{"compound": "Ag3CuIn8", "space_group": "C222", "method": "PBE", "atomic volume [Å3/atom]": 22.7}
{"compound": "Hf1 Sb2 Se2 Sr1", "space_group": "P4mm, tetragonal", "method": "PET-OMat-S (machine-learned potential)", "frequency of the lowest Γ-point optical mode (negative values denote imaginary frequencies) [cm-1]": -37.35}
{"compound": "K₂AgF₄ (potassium tetrafluoroargentate(II))", "space_group": "I4/mmm, tetragonal", "system": "ε_biax = -0.75% in the (110) plane", "method": "r²SCAN", "lattice constant a [Å]": 4.265, "c lattice constant [Å]": 13.35, "mass density [g/cm³]": 3.585, "mean nearest-neighbor separation [Å]": 2.272, "shortest F–X distance (X in the first shell) [Å]": 2.132, "distance from F to its farthest first-shell neighbor [Å]": 2.223}
{"compound": "Al2 Li1 Na1 O4", "space_group": "Pc, monoclinic", "system": "ε_biax = +1% in the (100) plane", "method": "PBE", "hole effective mass mh* harmonically averaged over directions [mₑ]": 2.843, "strain energy Es [meV atom⁻¹]": 0.513, "avg. in-plane stress (+ = tension) [GPa]": 0.823}
{"compound": "Cs1 Hg1 Se3 Y1", "space_group": "Cmcm, orthorhombic", "system": "ε_biax = +2% in the (001) plane", "method": "r²SCAN", "hole effective mass mh* harmonically averaged over directions [mₑ]": 0.508, "strain energy Es [meV atom⁻¹]": 4.100, "avg. in-plane stress (+ = tension) [GPa]": 1.031}
{"compound": "Al3 N2 P1", "space_group": "Cmc2₁, orthorhombic", "system": "-4.5% strain applied along the [001] axis", "method": "HSE06@PBE", "calculated direct gap Eg,dir [eV]": 3.247}
{"compound": "LuSi2", "space_group": "P6/mmm", "system": "+1.5% biaxial strain in the (0001) plane, other dimensions held", "method": "PBE+D3", "calculated energy gap [eV]": 0.00}
{"compound": "Ge2 Mg3 N8 Si2 Sn1", "space_group": "P1, triclinic", "method": "PBE", "remark": "doubtful: it includes the strain energy of another functional's geometry", "formation enthalpy [eV atom⁻¹]": -0.56}
{"compound": "Al1 As2 Fe1 O6", "space_group": "R3m, rhombohedral", "method": "HSE06", "net magnetization [μB per atom]": 0.50}
{"compound": "rutile tungsten dioxide", "space_group": "P4₂/mnm, tetragonal", "method": "PBE", "remark": "doubtful", "near-Fermi-level density of states (DOS, window half-width ≈ 0.2 eV) [states/eV per atom]": 0.311}
{"compound": "Cs2AgYCl6", "space_group": "Fm-3m", "system": "+4.5% uniaxial strain along [001], other dimensions held", "method": "HSE06@PBE", "calculated energy gap [eV]": 5.21}
{"compound": "Ag4 La3 Sc1", "space_group": "Im3̄m, cubic", "method": "PET-OMat-S (machine-learned potential)", "Hill-averaged shear modulus GH [GPa]": 19.29, "E_VRH [GPa]": 51.75, "elastic stiffness coefficient c11 [GPa]": 75.12, "elastic stiffness coefficient c12 [GPa]": 43.80, "elastic stiffness coefficient c44 [GPa]": 22.18}
{"compound": "Co1 Ir2 Si6", "space_group": "P3̄m1, trigonal", "method": "PET-OMat-S (machine-learned potential)", "remark": "without LO-TO splitting", "maximum zone-center phonon frequency (no LO-TO splitting) [cm-1]": 360}
{"compound": "Ir3 La1 Si2", "space_group": "P6/mmm, hexagonal", "method": "LDA", "atomic volume [Å3/atom]": 16.3}
{"compound": "ZrN", "space_group": "P63/mmc", "system": "+1.6% biaxial strain in the (0001) plane", "lab value": "unstrained ZrN (fcc, Fm-3m): density 7.35 g/cm³", "method": "PBEsol", "lattice constant a [Å]": 3.216, "c lattice constant [Å]": 5.403, "mass density [g/cm³]": 7.222, "mean nearest-neighbor separation [Å]": 2.296, "shortest Zr–X distance (X in the first shell) [Å]": 2.296, "distance from Zr to its farthest first-shell neighbor [Å]": 2.296}
{"compound": "O6 Ru1 Sn1 Sr2", "space_group": "C2/m, monoclinic", "method": "r2SCAN+rVV10", "near-Fermi-level density of states (DOS, window half-width ≈ 0.2 eV) [states/eV per atom]": 0.427, "spin polarization ratio near the Fermi energy [%]": -99.99, "maximum site-projected spin moment [μ_B]": 1.491}
{"compound": "Mo1 S8 Sn2 W1", "space_group": "Pmm2, orthorhombic", "system": "-3% strain applied along the [100] axis", "method": "r2SCAN+rVV10", "near-Fermi-level density of states (DOS, window half-width ≈ 0.4 eV) [states/eV per atom]": 0.324}
{"compound": "VO₂ (vanadium dioxide)", "space_group": "I4/mmm, tetragonal", "system": "FM spin arrangement", "lab value": "VO2 (P21/c): density 4.65 g/cm³", "method": "PBEsol", "lattice constant a [Å]": 9.802, "c lattice constant [Å]": 5.777, "mass density [g/cm³]": 1.985, "mean nearest-neighbor separation [Å]": 1.761}
{"compound": "Au2 Cu1 Sn3", "space_group": "P3̄m1, trigonal", "method": "PBEsol", "near-Fermi-level density of states (DOS, window half-width ≈ 0.4 eV) [states/eV per atom]": 0.363}
{"compound": "w-aluminum nitride", "system": "ε_biax = +1.2% in the (0001) plane", "lab value": "unstrained AlN (P63mc): electronic permittivity 4.6", "method": "PBEsol", "frequency of the lowest Γ-point optical mode (negative values denote imaginary frequencies) [cm-1]": 239.7, "mean clamped-ion dielectric constant": 4.605}
{"compound": "Au2 Bi1 S4 Sb1", "space_group": "Cc, monoclinic", "method": "PBEsol+D3", "hole effective mass mh* harmonically averaged over directions [mₑ]": 0.651}
{"compound": "Al4 Ba1", "space_group": "I4/mmm, tetragonal", "method": "LDA", "frequency of the lowest Γ-point optical mode (negative values denote imaginary frequencies) [cm-1]": 79.24}
{"compound": "ReCrS4", "space_group": "P-6m2", "method": "r2SCAN+rVV10", "near-Fermi-level density of states (DOS, window half-width ≈ 0.2 eV) [states/eV per atom]": 0.644}
{"compound": "β-NiZn", "space_group": "Pm3̄m, cubic", "method": "r²SCAN", "near-Fermi-level density of states (DOS, window half-width ≈ 0.2 eV) [states/eV per atom]": 0.565, "average Fermi velocity [10⁵ m/s]": 4.547}